DFT results

| Crystal | Symmetry | Method | Hill-averaged shear modulus G_H [GPa] | Hill Young's modulus E_H [GPa] | Poisson's ratio (Voigt–Reuss–Hill average) | Longitudinal wave velocity of the polycrystalline aggregate [km/s] | Polycrystalline transverse sound velocity [km/s] | θ_D from the mean sound velocity [K] |
|---|---|---|---|---|---|---|---|---|
| ScTaCoSi2 | C2/m | PET-OMat-S (machine-learned potential) | 95.95 | 240.6 | 0.254 | 6.178 | 3.549 | 477.3 |
| Sr6SSe3Te2 | C2/m | SevenNet-l3i5 (machine-learned potential) | 18.26 | 47.08 | 0.289 | 3.734 | 2.035 | 210.8 |